Computed values

crystal  system  theory  remark  quadrupole coupling C_Q of ¹⁷O [MHz]  field-gradient asymmetry η
amorphous indium zinc oxide with an atomic In:Zn ratio of 5:1  O atom (neighbours In at 2.08 Å (which has 5 O), In at 2.14 Å (5 O), In at 2.17 Å (5 O); 3.99 Å from the defect) at interstitial H (charge -1; as H on metal; nearest metals In at 1.9 Å, In at 2.0 Å, Zn at 2.7 Å, In at 2.9 Å and In at 3.5 Å)  r2SCAN  such values missed their lab check; a learned potential made the glass; usually not the lowest form at this charge; includes a lasting rearrangement of the glass  5.80  0.48